Simulation summary

formula; symmetry; case; functional; result; lab value
Na3Nd2TmTe6; C2/m; -; r2SCAN+rVV10; "average QTAIM atomic volume of Na 10.1 Å3; average QTAIM atomic volume of Nd 21.2 Å3; average QTAIM atomic volume of Tm 16.7 Å3; average QTAIM atomic volume of Te 49.1 Å3"; -
GeSiON2; P2_1; -; DFT (r2SCAN); "effective mass of holes in the b direction 2.6 m_0; hole effective mass along [101] 3.0 m_0; hole effective mass along [10−1] 33 m_0"; -
Mg2Cu3Ge; P63/mmc; -; DFT (r2SCAN); "450 nm reflectance 63 %; 550 nm reflectance 66 %; 633 nm reflectance 60 %; 650 nm reflectance 61 %"; -
PSe2; C2/m; -; r2SCAN+rVV10; "average QTAIM atomic volume of P 18.7 Å3; average QTAIM atomic volume of Se 26.0 Å3"; -
AgAl; P2_1/m; -; DFT (r2SCAN); NN Ag–Al separation 2.66 Å; -
Rb4BaU3O12; Im-3m; -; DFT (r2SCAN); cell volume per atom 17.5 Å³/atom; -
KBe2B3O7; C2/c; -; DFT (r2SCAN); "elastic constant C11 183 GPa; elastic constant C12 38.4 GPa; elastic constant C13 23.1 GPa; elastic constant C22 205 GPa; elastic constant C23 44.0 GPa; elastic constant C33 55.2 GPa"; -
Cs2KErF6; I4/m; -; DFT (r2SCAN); "hole eff. mass (ab plane) 21 m_0; hole effective mass along c 28 m_0"; -
La2PdAu3Sn4; P-4m2; -; DFT (r2SCAN); "average QTAIM atomic volume of La 24.3 Å3; average QTAIM atomic volume of Pd 22.1 Å3; average QTAIM atomic volume of Au 26.5 Å3; average QTAIM atomic volume of Sn 22.6 Å3"; -
Au3SbS3; R3c; 121Sb nuclear gamma resonance (NGR) spectrum; DFT (r2SCAN); "isomer shift at Sb nuclei (InSb standard) -4.67 mm/s; Sb quadrupole coupling constant 8.98 mm/s; EFG V_zz (Sb) -20.5 ×10²¹ V/m²; antimony electric field gradient (EFG) asymmetry parameter 0.00"; -
K2RhS2; Immm; -; DFT (r2SCAN); electron effective mass 1.40 m_0; -
ScHf2Zr4; R-3m; -; DFT (r2SCAN); "density of states at the Fermi energy including spin-orbit interaction 0.88 per eV per atom; E_coh (SOC) 5.46 eV atom⁻¹"; -
BiOF; P2_1/c; -; r2SCAN shifted to the HSE06 gap + spin-orbit coupling; "RI at 589 nm (41° from the c axis) 2.14; principal refractive index at 589 nm (35° from a) 2.17; refractive index for 589 nm light polarised parallel to the b-axis 2.23"; BiOF (zavaritskite, P4/nmm): refractive index = 2.213 (at 589 nm, in the basal plane)
RbBrCl; I4/mmm; -; r2SCAN+rVV10; E(VB) − E(VB−1) 0.00 eV; -
NiPt8Ga2; C2/m; -; DFT (r2SCAN); N(E_F) 0.74 per eV per atom; -
C7H2AgI3O2; P21/c; -; r2SCAN+rVV10; electron effective mass 0.86 m_0; -
CsNaYCl5; C2/c; -; r2SCAN+rVV10; "energy above the convex hull 69 meV/atom; cohesion energy 4.07 eV atom⁻¹; mass density 2.71 g/cm^3"; -
Sr3Ni2Cu4P6; Immm; -; DFT (r2SCAN); "width of the hyperbolic frequency range 0.00 eV; ⟨ε_2^inter⟩ (800–2500 nm) 27"; -
SrPtOsO6; P312; -; DFT (r2SCAN); "energy above the convex hull 25 meV/atom; cohesion energy 5.08 eV atom⁻¹; mass density 7.47 g/cm^3; heat of formation with spin-orbit effects included -1.474 eV atom⁻¹"; -
Ni3Sn-type LaAl3; -; -; DFT (r2SCAN); "elastic constant C11 96.6 GPa; elastic constant C12 49.3 GPa; elastic constant C13 36.4 GPa; elastic constant C33 156 GPa; elastic constant C44 65.9 GPa"; -
Pd5Sn7; I4mm; 119Sn nuclear gamma resonance (NGR) spectrum; DFT (r2SCAN); average isomer shift relative to CaSnO3 or SnO2 2.14 mm/s; -
Ca2CoF6; P21/c; -; r2SCAN+U; "elastic constant C11 77.8 GPa; elastic constant C12 46.6 GPa; elastic constant C13 9.5 GPa; elastic constant C22 96.9 GPa; elastic constant C23 33.6 GPa; elastic constant C33 51.5 GPa"; -
La2Rh5B4; Fmmm; -; DFT (r2SCAN); "average QTAIM atomic volume of La 19.7 Å3; average QTAIM atomic volume of Rh 16.4 Å3; average QTAIM atomic volume of B 8.9 Å3"; -
Cu5Zn2Al2; C2/m; -; DFT (r2SCAN); "elastic constant C11 195 GPa; elastic constant C12 139 GPa; elastic constant C13 74.7 GPa; elastic constant C22 146 GPa; elastic constant C23 136 GPa; elastic constant C33 205 GPa"; -
RbMnUSe3; Cmcm; -; r2SCAN+rVV10; magnetic moment per atom 0.33 μB per atom; -
KCr3O5; C2/m; -; r2SCAN+U shifted to the HSE06 gap; "zero-frequency electronic refractive index 2.05; optical permittivity ε_opt 4.20; real part of the complex refractive index at 589 nm 2.10; zero-frequency electronic birefringence Δn(0) 0.083; optical anisotropy Δn (589 nm) 0.091; Abbe value 29"; -
CsCoNpS3; Cmcm; -; r2SCAN+rVV10; "m_e* along c 0.66 m_0; effective electron mass in the a direction 4.6 m_0"; -
ordered Mg0.4Cd0.6Se; I-4m2; -; DFT (r2SCAN); non-SOC r2SCAN band gap 1.84 eV; -
Ba2Hf7O16; R-3; -; hybrid DFT (HSE06); "calculated minimum vertical gap between the valence and conduction bands 5.93 eV; bandgap calculated with spin–orbit coupling (SOC) 5.71 eV; calculated smallest same-k valence-to-conduction gap with SOC 5.92 eV"; -
Gd3NiSi2; Pnma; -; DFT (r2SCAN); "product of resistivity and electron mean free path along the least favourable axis 133 ×10⁻¹⁶ Ω m²; current spin polarization 16 %"; -
Ru2Zn3Sn2; Pnma; -; DFT (r2SCAN); "average QTAIM charge of Ru -0.72 e; average QTAIM charge of Zn 0.23 e; average QTAIM charge of Sn 0.37 e"; -
FeCoGa; P-3m1; -; DFT (r2SCAN); magnetic moment per atom 1.31 μB per atom; -